When orthorhombic Gd5La3O12 (space group I2_12_12_1, orthorhombic) is calculated with r2SCAN and HSE06, the stiffness matrix element C11 is 190 GPa, the stiffness matrix element C12 is 106 GPa, the stiffness matrix element C13 is 107 GPa, the stiffness matrix element C22 is 187 GPa, the stiffness matrix element C23 is 106 GPa and the stiffness matrix element C33 is 191 GPa.
When monoclinic BeMgS2 (space group Cm, monoclinic) is calculated with r2SCAN, the energy above hull (E_hull) is 82 meV/atom, the cohesive energy per atom is 4.22 eV atom⁻¹ and the mass per unit volume is 2.22 g/cm3.
When Ca5(BO3)3F (space group Cm) is calculated with r2SCAN (remark: has imaginary modes), the softest phonon mode frequency (negative if unstable) is -26 cm-1, the largest phonon frequency in the Brillouin zone is 1372 cm-1 and the maximum ω_LO(Γ) is 1371 cm-1.
When triclinic SrMgVP2O8 (space group P-1, triclinic) is calculated with r2SCAN+U, the rms displacement of V along the a axis at 298 K is 0.070 Å, the √⟨u_b²⟩ of V at 298 K is 0.082 Å, the root mean square atomic displacement (V, ∥ c, 298 K) is 0.074 Å, the rms displacement of P along the a axis at 298 K is 0.065 Å, the √⟨u_b²⟩ of P at 298 K is 0.077 Å and the root mean square atomic displacement (P, ∥ c, 298 K) is 0.074 Å.
We ran HSE06 + SOC on n-type carriers in Zr2La2O7 pyrochlore and found that its thermopower S with 1e+18 carriers/cm³ at room temperature is -477 uV/K, its thermopower S with 1e+19 carriers/cm³ at room temperature is -282 uV/K, its thermopower S with 1e+20 carriers/cm³ at room temperature is -114 uV/K and its thermopower S with 1e+21 carriers/cm³ at room temperature is -31 uV/K.
We ran HSE06 on triclinic Mo2CuBiO8 (space group P1, triclinic) and found that its clamped-ion dielectric permittivity ε(∞) is 6.10, its refr. index is 2.47, its double refraction is 0.382, its below-gap reflectance is 0.179 and its electronic part of the polarisability (α_el) is 23.7 Å³ per formula unit.
When Y2ZrO5 (space group Pnma) is calculated with r2SCAN, the static relative permittivity is 20.
When electrons in post-perovskite MgGeO3 (space group Cmcm) is calculated with r2SCAN + SOC, the thermopower S with 1e+18 carriers/cm³ at 600 K is -436 uV/K, the thermopower S with 1e+19 carriers/cm³ at 600 K is -244 uV/K and the thermopower S with 1e+20 carriers/cm³ at 600 K is -87 uV/K.
We ran r2SCAN on rhombohedral SnIn2MgO6 (space group R3, rhombohedral) (at T = 600 K) and found that its median phonon mean free path for heat conduction is 46 nm, its median group velocity of heat-carrying phonons is 3.3 km/s and its median phonon scattering time for heat-carrying modes is 11 ps.
We ran r2SCAN on cubic MnMg6Se8 (space group Fm-3m, cubic) (at T = 600 K) and found that its frequency below which phonons contribute 50% of κ_L in 100 nm grains is 66 cm-1 and its frequency below which phonons contribute 90% of κ_L in 100 nm grains is 155 cm-1.
We ran r2SCAN+U on FeAlF6 (space group R-3) (at 600 K) and found that its κ_lat (a axis) is 3.9 W/(m K), its b-axis lattice thermal conductivity is 3.9 W/(m K) and its lattice thermal conductivity along the c axis is 5.3 W/(m K).
When orthorhombic AlH3 (space group Cmcm, orthorhombic) (at T = 300 K) is calculated with r2SCAN, the cubic anharmonic force as a percentage of the harmonic force at classical thermal displacements is 19, the 100 × τ_4ph⁻¹/τ_total⁻¹ for heat-carrying modes is 5 and the off-diagonal contribution to lattice thermal conductivity in percent is 1.
We ran r2SCAN+U on cubic FeLaBa2O6 (space group Fm-3m, cubic) and found that its 1D u_rms(Ba) at 298 K is 0.091 Å, its 1D u_rms(La) at 298 K is 0.065 Å, its 1D u_rms(Fe) at 298 K is 0.057 Å and its 1D u_rms(O) at 298 K is 0.104 Å.
When n-type carriers in monoclinic C4H12N12Na2O6 (space group C2/m, monoclinic) is calculated with HSE06 + SOC (remark: The electrons are so heavy that they may hop rather than move in bands, which the calculation assumes), the thermopower S with 1e+18 carriers/cm³ at 900 K is -757 uV/K, the thermopower S with 1e+19 carriers/cm³ at 900 K is -559 uV/K, the thermopower S with 1e+20 carriers/cm³ at 900 K is -359 uV/K and the thermopower S with 1e+21 carriers/cm³ at 900 K is -148 uV/K.
We ran r2SCAN on Ca2LaTaN4 (space group Pmn21) and found that its P_sp is 63.6 μC cm⁻², its upper limit of the energy barrier to polarisation reversal is 80.3 meV/atom, its upper bound to the double-well depth of the polar distortion is 80.3 meV/atom, its upper limit of the intrinsic coercive field is 19.4 MV/cm and its excess energy of the non-polar reference phase over the polar crystal is 80.3 meV/atom.
When electrons in Ag2Al2Te3S (space group C2) is calculated with HSE06 + SOC, the thermopower S with 1e+18 carriers/cm³ at 900 K is -429 uV/K, the thermopower S with 1e+19 carriers/cm³ at 900 K is -239 uV/K and the thermopower S with 1e+20 carriers/cm³ at 900 K is -102 uV/K.